DFT results

Task: estimate the r²SCAN result for Fe5NiPt4 (Pmmm, No. 47).
Answer: second-order elastic constant C44 99.5 GPa, second-order elastic constant C55 41.8 GPa and second-order elastic constant C66 101 GPa

Task: estimate the r²SCAN result for Pd9AgZn2 (P4/mmm, No. 123).
Answer: second-order elastic constant C11 193 GPa, second-order elastic constant C12 149 GPa, second-order elastic constant C13 155 GPa, second-order elastic constant C33 193 GPa, second-order elastic constant C44 67.4 GPa and second-order elastic constant C66 57.3 GPa

Q: What does r²SCAN give for YCo4Ge6 (I-42m)?
A: The second-order elastic constant C11 is 268 GPa, the second-order elastic constant C12 is 67.0 GPa, the second-order elastic constant C13 is 84.0 GPa, the second-order elastic constant C33 is 291 GPa, the second-order elastic constant C44 is 81.8 GPa and the second-order elastic constant C66 is 24.0 GPa.

Task: estimate the r2SCAN+U result for ZnCrO3 (C2/c, No. 15).
Answer: second-order elastic constant C46 4.4 GPa

Task: estimate the r²SCAN result for Ti3TaN (C2/m, No. 12).
Answer: second-order elastic constant C44 101 GPa, second-order elastic constant C55 55.6 GPa, second-order elastic constant C66 99.1 GPa, second-order elastic constant C15 -32.8 GPa, second-order elastic constant C25 -6.3 GPa and second-order elastic constant C35 47.3 GPa

Task: estimate the r²SCAN result for Li2Ta3N5 (C2/m, No. 12).
Answer: second-order elastic constant C11 395 GPa, second-order elastic constant C12 128 GPa, second-order elastic constant C13 127 GPa, second-order elastic constant C22 630 GPa, second-order elastic constant C23 132 GPa and second-order elastic constant C33 498 GPa

Q: What does r2SCAN+rVV10 give for gypsum (CaSO4·2H2O)?
A: The second-order elastic constant C44 is 14.0 GPa, the second-order elastic constant C55 is 24.1 GPa, the second-order elastic constant C66 is 12.5 GPa, the second-order elastic constant C15 is -8.4 GPa, the second-order elastic constant C25 is -5.7 GPa and the second-order elastic constant C35 is -10.2 GPa.

Q: What does r²SCAN give for MgSc5N6 (C2/m)?
A: The second-order elastic constant C44 is 132 GPa, the second-order elastic constant C55 is 132 GPa, the second-order elastic constant C66 is 138 GPa, the second-order elastic constant C15 is 10.4 GPa, the second-order elastic constant C25 is -8.6 GPa and the second-order elastic constant C35 is 1.1 GPa.

Q: What does r2SCAN+U give for ErCrO3 (Pnma)?
A: The second-order elastic constant C11 is 375 GPa, the second-order elastic constant C12 is 141 GPa, the second-order elastic constant C13 is 173 GPa, the second-order elastic constant C22 is 351 GPa, the second-order elastic constant C23 is 125 GPa and the second-order elastic constant C33 is 331 GPa.

Task: estimate the r²SCAN result for La2Ru4IrB4 (Fmmm).
Answer: second-order elastic constant C11 324 GPa, second-order elastic constant C12 136 GPa, second-order elastic constant C13 94.1 GPa, second-order elastic constant C22 286 GPa, second-order elastic constant C23 146 GPa and second-order elastic constant C33 320 GPa

Task: estimate the r2SCAN+rVV10 result for Pd2SnO6 (C2/m, No. 12).
Answer: second-order elastic constant C44 66.9 GPa, second-order elastic constant C55 77.8 GPa, second-order elastic constant C66 80.3 GPa, second-order elastic constant C15 69.8 GPa, second-order elastic constant C25 24.7 GPa and second-order elastic constant C35 72.0 GPa

Q: What does r2SCAN+U give for NiTeO4 (P21/c, No. 14)?
A: The second-order elastic constant C11 is 249 GPa, the second-order elastic constant C12 is 112 GPa, the second-order elastic constant C13 is 118 GPa, the second-order elastic constant C22 is 203 GPa, the second-order elastic constant C23 is 122 GPa and the second-order elastic constant C33 is 357 GPa.

Task: estimate the r²SCAN result for Co4Si5 (P21/m).
Answer: second-order elastic constant C11 299 GPa, second-order elastic constant C12 149 GPa, second-order elastic constant C13 95.1 GPa, second-order elastic constant C22 305 GPa, second-order elastic constant C23 147 GPa and second-order elastic constant C33 385 GPa

Q: What does r2SCAN+rVV10 give for defect chalcopyrite ZnGa2Te4 (I-4)?
A: The second-order elastic constant C11 is 56.4 GPa, the second-order elastic constant C12 is 25.8 GPa, the second-order elastic constant C13 is 28.5 GPa, the second-order elastic constant C33 is 58.5 GPa, the second-order elastic constant C44 is 31.6 GPa and the second-order elastic constant C66 is 30.7 GPa.

Task: estimate the r²SCAN result for K5La4Si4O16F (I-4).
Answer: second-order elastic constant C11 160 GPa, second-order elastic constant C12 63.2 GPa, second-order elastic constant C13 57.1 GPa, second-order elastic constant C33 154 GPa, second-order elastic constant C44 37.2 GPa and second-order elastic constant C66 32.9 GPa

Task: estimate the r²SCAN result for Sc8C5 (C2/m, No. 12).
Answer: second-order elastic constant C11 193 GPa, second-order elastic constant C12 35.0 GPa, second-order elastic constant C13 34.6 GPa, second-order elastic constant C22 213 GPa, second-order elastic constant C23 78.6 GPa and second-order elastic constant C33 215 GPa

Task: estimate the r²SCAN result for CaIn2F8 (C2/m, No. 12) (remark: elastically unstable).
Answer: second-order elastic constant C44 20.7 GPa, second-order elastic constant C55 49.1 GPa, second-order elastic constant C66 -2.3 GPa, second-order elastic constant C15 -6.0 GPa, second-order elastic constant C25 -9.1 GPa and second-order elastic constant C35 -13.0 GPa

Task: estimate the r²SCAN result for Cu3GaSe4 (I-42m, No. 121).
Answer: second-order elastic constant C11 86.2 GPa, second-order elastic constant C12 67.6 GPa, second-order elastic constant C13 64.9 GPa, second-order elastic constant C33 93.8 GPa, second-order elastic constant C44 29.3 GPa and second-order elastic constant C66 29.4 GPa

Task: estimate the r²SCAN result for TiCuSn (P63mc, No. 186).
Answer: second-order elastic constant C11 217 GPa, second-order elastic constant C12 98.5 GPa, second-order elastic constant C13 71.2 GPa, second-order elastic constant C33 102 GPa and second-order elastic constant C44 68.3 GPa

Task: estimate the r²SCAN result for LaNiCu2 (P-1, No. 2).
Answer: second-order elastic constant C44 23.7 GPa, second-order elastic constant C55 30.6 GPa, second-order elastic constant C66 27.8 GPa, second-order elastic constant C14 -0.5 GPa, second-order elastic constant C15 -8.8 GPa and second-order elastic constant C16 -11.5 GPa

Task: estimate the r2SCAN+rVV10 result for In6IrSe2S (P1, No. 1).
Answer: second-order elastic constant C44 20.6 GPa, second-order elastic constant C55 10.9 GPa, second-order elastic constant C66 19.4 GPa, second-order elastic constant C14 -5.1 GPa, second-order elastic constant C15 6.5 GPa and second-order elastic constant C16 -3.1 GPa

Q: What does r2SCAN+rVV10 give for ZnBeTe2 (Pmn21, No. 31)?
A: The second-order elastic constant C11 is 103 GPa, the second-order elastic constant C12 is 21.2 GPa, the second-order elastic constant C13 is 40.5 GPa, the second-order elastic constant C22 is 109 GPa, the second-order elastic constant C23 is 41.9 GPa and the second-order elastic constant C33 is 86.4 GPa.

Q: What does r²SCAN give for VCo5 (Cmmm, No. 65)?
A: The second-order elastic constant C44 is 162 GPa, the second-order elastic constant C55 is 164 GPa and the second-order elastic constant C66 is 163 GPa.

Q: What does r²SCAN give for LaCu2Al10 (Fmmm, No. 69)?
A: The second-order elastic constant C11 is 163 GPa, the second-order elastic constant C12 is 53.8 GPa, the second-order elastic constant C13 is 62.1 GPa, the second-order elastic constant C22 is 177 GPa, the second-order elastic constant C23 is 73.7 GPa and the second-order elastic constant C33 is 102 GPa.